Calculated properties

DFT (r2SCAN) run on BN in F-43m, C on N's site next to a vacancy of N, charge 0 finished: Bader charge of B (one atom 1.0 Å from the defect's centre) = 1.93 e, Bader charge of B (mean over 2 atoms 2.0 Å from the defect's centre) = 2.10 e, Bader charge of B (mean over 2 atoms 2.1 Å from the defect's centre) = 1.86 e, Bader charge of N (mean over 2 atoms 2.2 Å from the defect's centre) = -2.21 e, Bader charge of B (one atom 2.7 Å from the defect's centre, the lower in value of 2 sorts there) = 1.74 e, Bader charge of B (one atom 2.7 Å from the defect's centre, the higher in value of 2 sorts there) = 2.09 e